DFT results

SiO* + * → O* + Si* on Rh(211), with * a surface site / harmonic transition-state theory on optB88-vdW//rev-vdW-DF2 (remark: the same calculation in rev-vdW-DF2 missed its lab check on barriers) / lg(k_fwd/s⁻¹) at 200 °C: -0.7 / lg(k_fwd/s⁻¹) at 300 °C: 1.7 / lg(k_fwd/s⁻¹) at 400 °C: 3.4 / base-10 logarithm of the per-site reverse rate constant in s⁻¹ at 300 °C and unit coverages: 4.2 / log10 of the reaction probability per gas-surface collision at 300 °C: 0.0
Ta(NH3)F5* → Ta(NH2)F5* + H* on the N-terminated ε-TaN(10-11) surface / harmonic transition-state theory on r2SCAN+rVV10//rev-vdW-DF2 (remark: the same calculation in rev-vdW-DF2 missed its lab check on barriers; the barrier may be far too high, as the path may not begin at the reactant's lowest pose) / lg(k_fwd/s⁻¹) at 200 °C: -3.5 / lg(k_fwd/s⁻¹) at 300 °C: -0.6 / lg(k_fwd/s⁻¹) at 400 °C: 1.5